Task: estimate the scalar-relativistic r2SCAN result for a two-atom system of uncharged V and Tl in free space (stationary Tl atom bombarded by V at the stated lab energy, classical treatment, repulsive wall only, lowest state found) (remark: not checked against measurements).
Answer: cross-section for nuclear stopping at an energy of 125 eV 192 eV Å², cross-section for nuclear stopping at an energy of 375 eV 353 eV Å², cross-section for nuclear stopping at an energy of 1249 eV 646 eV Å² and cross-section for nuclear stopping at an energy of 3748 eV 1050 eV Å²

Task: estimate the scalar-relativistic r2SCAN result for a two-atom system of uncharged Li and Cu in free space (stationary Li atom bombarded by Cu at the stated lab energy, classical treatment, repulsive wall only, lowest state found) (remark: not checked against measurements).
Answer: cross-section for nuclear stopping at an energy of 1016 eV 267 eV Å², cross-section for nuclear stopping at an energy of 3047 eV 408 eV Å², cross-section for nuclear stopping at an energy of 10156 eV 553 eV Å² and cross-section for nuclear stopping at an energy of 30469 eV 643 eV Å²

Q: What does scalar-relativistic r2SCAN give for a two-atom system of uncharged H and V in free space (stationary H atom bombarded by V at the stated lab energy, classical treatment, repulsive wall only, lowest state found) (remark: not checked against measurements)?
A: The cross-section for nuclear stopping at an energy of 5154 eV is 154 eV Å², the cross-section for nuclear stopping at an energy of 15461 eV is 209 eV Å², the cross-section for nuclear stopping at an energy of 51537 eV is 223 eV Å² and the cross-section for nuclear stopping at an energy of 154612 eV is 182 eV Å².

Q: What does scalar-relativistic r2SCAN give for a two-atom system of uncharged B and Co in free space (stationary B atom bombarded by Co at the stated lab energy, classical treatment, repulsive wall only, lowest state found) (remark: not checked against measurements)?
A: The cross-section for nuclear stopping at an energy of 645 eV is 287 eV Å², the cross-section for nuclear stopping at an energy of 1936 eV is 498 eV Å², the cross-section for nuclear stopping at an energy of 6452 eV is 737 eV Å² and the cross-section for nuclear stopping at an energy of 19355 eV is 895 eV Å².

Task: estimate the scalar-relativistic r2SCAN result for a two-atom system of uncharged B and Pb in free space (stationary Pb atom bombarded by B at the stated lab energy, classical treatment, repulsive wall only, lowest state found) (remark: not checked against measurements).
Answer: cross-section for nuclear stopping at an energy of 105 eV 28.6 eV Å², cross-section for nuclear stopping at an energy of 316 eV 49.3 eV Å², cross-section for nuclear stopping at an energy of 1052 eV 79.4 eV Å² and cross-section for nuclear stopping at an energy of 3157 eV 107 eV Å²

Q: What does scalar-relativistic r2SCAN give for a two-atom system of uncharged Ga and Br in free space (stationary Ga atom bombarded by Br at the stated lab energy, classical treatment, repulsive wall only, lowest state found) (remark: not checked against measurements)?
A: The cross-section for nuclear stopping at an energy of 215 eV is 419 eV Å², the cross-section for nuclear stopping at an energy of 644 eV is 780 eV Å², the cross-section for nuclear stopping at an energy of 2146 eV is 1460 eV Å² and the cross-section for nuclear stopping at an energy of 6438 eV is 2270 eV Å².

Task: estimate the scalar-relativistic r2SCAN result for a two-atom system of uncharged Si and As in free space (stationary Si atom bombarded by As at the stated lab energy, classical treatment, repulsive wall only, lowest state found) (remark: not checked against measurements).
Answer: cross-section for nuclear stopping at an energy of 367 eV 479 eV Å², cross-section for nuclear stopping at an energy of 1100 eV 826 eV Å², cross-section for nuclear stopping at an energy of 3668 eV 1400 eV Å² and cross-section for nuclear stopping at an energy of 11003 eV 1950 eV Å²

Task: estimate the scalar-relativistic r2SCAN result for a two-atom system of uncharged Ca and As in free space (stationary As atom bombarded by Ca at the stated lab energy, classical treatment, repulsive wall only, lowest state found) (remark: not checked against measurements).
Answer: cross-section for nuclear stopping at an energy of 153 eV 272 eV Å², cross-section for nuclear stopping at an energy of 460 eV 481 eV Å², cross-section for nuclear stopping at an energy of 1535 eV 783 eV Å² and cross-section for nuclear stopping at an energy of 4605 eV 1160 eV Å²